Simulation summary

The Sr_Hf-H_i complex in ordered Hf0.5Zr0.5O2 [Pc] (polar orthorhombic phase, Hf and Zr in alternate (001) planes, charge -1, atom: Sr with 8 O at 2.26 to 3.07 Å, part of the defect) was studied in PBEsol ΔSCF on r²SCAN geometries (remark: such values missed their lab check, which had only other elements), where its Sr 3d BE shift referenced to the strontium-on-hafnium defect with charge -2 equals 0.21 eV.
Within PBEsol ΔSCF on r²SCAN geometries, Sr on La's site next to Sr on La's site in rhombohedral LaAlO3 [R-3c] (charge 0, atom: Sr with 12 O at 2.58 to 2.90 Å and 2 Al at 3.23 to 3.24 Å, part of the defect) (remark: such values missed their lab check, which had only other elements) is found to have a Sr 3d BE shift referenced to the strontium-on-lanthanum defect with charge -1 of 0.31 eV.